First-principles data

compound & space group & case & functional & remark & result \\
\hline
monoclinic HfO2 & P21/c & N on O's site next to Nb on Hf's site, charge -1, spin 1/2, on the O site with 4 Hf at a mean 2.20 Å, about C1 symmetry, nucleus: O with 2 Hf at 2.01 to 2.14 Å and 1 Nb at 2.05 Å, 2.05 Å from the atom with the most spin & PBEsol on HSE06 geometries & the sign means little, as η is near 1 & ¹⁷O quadrupolar coupling constant CQ -1.52 MHz \\
anatase titanium(IV) oxide & - & F–Al defect pair (F(O)–Al(Ti)), charge +1, spin 1/2, about C1 symmetry, nucleus: O with 3 Ti at 1.91 to 2.00 Å, 2.71 Å from the atom with the most spin & r2SCAN on HSE06 geometries & a lower, rearranged state exists & ¹⁷O quadrupolar coupling constant CQ -1.03 MHz; atomic spin population (Voronoi partitioning) 0.052 electrons \\
monoclinic ZrO2 & P21/c & La on Zr's site next to Ti on Zr's site, charge 0, spin 1/2, about C1 symmetry, nucleus: O with 1 O at 2.16 Å and 3 Zr at 2.16 to 2.20 Å, with the most spin & r2SCAN on HSE06 geometries & a lower, rearranged state exists & ¹⁷O quadrupolar coupling constant CQ -8.74 MHz; atomic spin population (Voronoi partitioning) 0.587 electrons \\
HfZrO4 & Pc & Cr on Hf's site, polar orthorhombic phase, Hf and Zr in alternate (001) planes, charge +1, spin 1/2, about C1 symmetry, nucleus: O with 1 Cr at 1.94 Å, 2 Zr at 2.17 to 2.30 Å and 1 Hf at 2.41 Å, 1.94 Å from the atom with the most spin & r2SCAN on HSE06 geometries & may be spin-contaminated & ¹⁷O quadrupolar coupling constant CQ -3.42 MHz; atomic spin population (Voronoi partitioning) 0.001 electrons \\
corundum (aluminum(III) oxide) & - & F–F defect pair (F(O)–F(O)), charge -1, spin 1/2, about C1 symmetry, nucleus: O with 4 Al at 1.80 to 2.06 Å, 2.97 Å from the atom with the most spin & PBEsol on HSE06 geometries & this charge is never the stable one; the sign means little, as η is near 1 & ¹⁷O quadrupolar coupling constant CQ 2.18 MHz \\
hafnium(IV) silicate & No. 141 & H–Ti defect pair (Hᵢ–Ti(Hf)), charge 0, spin 1/2, about C1 symmetry, nucleus: O with 1 Si at 1.62 Å, 1 Hf at 2.11 Å and 1 Ti at 2.17 Å, 2.17 Å from the atom with the most spin & HSE06 hybrid DFT & the sign means little, as η is near 1 & ¹⁷O quadrupolar coupling constant CQ -2.97 MHz; nuclear quadrupole coupling asymmetry η 0.92 \\